Calculated properties

Pca2_1 Hf0.5Zr0.5O2 (111) slab in vacuum (8 cation layers), [001] polar axis, Hf and Zr on alternating atomic planes, H2O adsorbed on both surfaces at 4 per 45 Å² each | r²SCAN+rVV10 (remark: not checked against measurements) | percent change in the distance between cation planes 7 and 8 with respect to the bulk (counting from the positively polarized surface): 0.2 %